Simulation summary

Formula	Space group	Case	Functional	Result	measured
h-MgO	P63/mmc	(11-20) surface, 7.0 Å film	PET-OMAD-S (machine-learned potential)	specific surface energy 1.3 J/m^2	MgO (Fm-3m): mean surface energy 1 J/m² (298 K, in vacuum or inert gas)
alpha-Ga₄GeO₈	C2/m, #12	tin substitutional on gallium (SnGa) (6-fold site), substitution level 1/8	DFT-PBEsol	computed max. energy gap near EF 1.746 eV; computed highest occupied to lowest unoccupied eigenvalue gap 0.000 eV	-